MgBe7C4 in P-43m / PBEsol+D3(BJ) (remark: doubtful: it includes the strain energy of another functional's geometry) / formation energy referenced to the Fm3̄m phases of Mg₂C and Be₂C: 151.5 meV per atom
Mg₃BeC₂ (magnesium beryllium carbide) in No. 224 / PET-MAD-S 1.6 (machine-learned potential) (remark: doubtful: the cell and its end members may not have kept one structure) / formation energy referenced to the Fm3̄m phases of Mg₂C and Be₂C: 234.1 meV per atom